[GGA-PBE] Ti3VSi3Ge (space group Pm): computed E_gap = 0.0 eV
[DFT-LDA] AlBiSe2Te (space group R3m): E_form = -0.4 eV/atom